1. reaction MoH2Cp2* + H* → MoH2(Cp)* + CpH* on Mo(110) precovered with 11.4 H per nm², slab cell with a surface area of 1.75 nm²: optB88-vdW//rev-vdW-DF2 (remark: the same calculation in rev-vdW-DF2 missed its lab check on clean surfaces' barriers; an adsorbed state may be short-lived; the barrier may be far too high, as the path may not begin at the reactant's lowest pose; the barrier may be too low, as DFT didn't follow the whole path; DFT didn't follow the whole path) activation barrier from the separately adsorbed reactants 1.75 eV
2. acac* + O* → CH3C(O)CHC(CH2)O* + OH* on the Rh(111) surface, acac: acetylacetonate: rev-vdW-DF2 (remark: this method missed its lab check) activation barrier from the separately adsorbed reactants 1.11 eV